β-Ga2O3 (C2/m, monoclinic), O_i-Ge_Ga complex, charge 0, spin 1/2, on the Ga site with 4 O at a mean 1.84 Å, about C1 symmetry, nucleus: Ga with 5 O at 1.86 to 1.99 Å, 1.99 Å from the atom with the most spin / hybrid DFT (HSE06) (remark: this charge is never the stable one) / ⁶⁹Ga quadrupole coupling constant: 30.6 MHz / EFG asymmetry parameter η: 0.18 / atomic spin population (Voronoi partitioning): -0.001 electrons / spin-up minus spin-down s occupation in the atom's PAW sphere: -0.003 electrons / p contribution to the site's PAW-sphere spin magnetisation: -0.003 electrons / Nd↑ − Nd↓ in the atom's PAW sphere: 0.003 electrons
amorphous phase of In-Ga-Zn-O with 2:3:1 cation stoichiometry, O atom (bonded to 2 In, 1 Ga and 1 Zn; 3.67 Å from the defect) at interstitial H (charge +1; as a hydroxyl; nearest metals Ga at 2.4 Å, Ga at 2.6 Å, In at 2.7 Å, Ga at 2.8 Å and Ga at 3.0 Å) / DFT (r2SCAN) (remark: not checked against measurements; a learned potential made the glass; without the cell's charged background, about 0.2 eV higher per unit of positive charge; with the core hole its sign may differ) / initial-state O 1s core-level binding energy shift relative to the O average in the defect-free film: -0.17 eV / initial-state oxygen 1s core-electron binding energy minus that of the same atom without the defect: -0.01 eV
rhenium at the coincidence-lattice interface of molybdenum (110) with the (0001) face of β-phase Si3N4, areal solute density 1/1.05 nm⁻², commensurate 15:2 surface cells, θ = 19.5°, ε(Si3N4) = 3.6%, 1.5% / RPBE (remark: the same calculation in r2SCAN missed its lab check; an idealized interface, with no sites tried inside the Si3N4; the fracture surfaces are metastable; the parted face has a broken bond, near which the guest sits; includes a transfer of charge that parted faces wouldn't have) / ΔW_sep per solute atom (Rice-Wang), solute on the Si3N4 fracture surface, negative for embrittlement: 0.98 eV
adatom of silicon on the (110)-oriented rhodium surface, 1.6 Si/nm², most stable site / r2SCAN+rVV10 on rescaled rev-vdW-DF2 geometries (remark: the same calculation in rev-vdW-DF2 missed its lab check on pure metals) / binding energy of Si relative to bulk Si, negative if exothermic: -2.07 eV